compound & case & method & remark & ΔE of ligand uptake [eV] \\
\hline
amorphous AlF3 & reaction Al* + F* + HNMe2(g) → Al(NMe2)* + HF(g) at a top Al atom (originally bonded to 5 F), 1.39 nm² cell & r²SCAN+rVV10 & not checked against measurements; one site of one small amorphous model & 0.96 \\
m-HfO₂(1̄11) chlorinated to 9.2 Cl per nm² & reaction Hf(NH3)* + NH3(g) → Hf(NH3)2* at a top Hf atom (originally bonded to 4 O and 3 Cl), simulation cell with a 1.31 nm² cross-section parallel to the surface & r²SCAN+rVV10 & not checked against measurements; includes the strain of a crowded layer; may include a rearrangement of the surface & -0.91 \\
fluorinated α-Al₂O₃(0001) with 10.2×10¹⁴ F/cm² & reaction Al(C2H5)2* + F* + C2H6(g) → Al(C2H5)3* + HF(g) at a top Al atom (originally bonded to 3 F and 3 O), reconstructed surface, 1.37 nm² cell & RPBE//r²SCAN+rVV10 & not checked against measurements; a state may be metastable; the starting site has a lower form; the surface has many rebuilt forms, and lower ones may exist & 2.74 \\